SiH3* on Ir(111) at an acac precoverage of 3.1 nm⁻², 1.61 nm² cell, acac: acetylacetonate by rev-vdW-DF2 (remark: a bond is so stretched that an adsorbate may be little more than its pieces; the layer rearranges into a higher form than its reference, and a lower one may exist; the layer has a lower arrangement that the search missed; the search may have missed a lower arrangement of the layer) -> shortest bond from adsorbate Si to surface Ir 2.27 Å, shortest bond from adsorbate H to surface Ir 1.62 Å, longest Si-H bond length within the adsorbate 1.90 Å